When a Si dangling bond (backed by two N and one O) with As in place of the Si near the interface of SiO2 on Si3N4 (d_int = 0.7 Å (in a-Si₃N₄, from interface #2)) is calculated with HSE06 (remark: one site in one model; this method missed its lab check), the one third of the trace of the 75As hyperfine tensor A, atom with the most spin, charge state -1 is 61.7 MHz.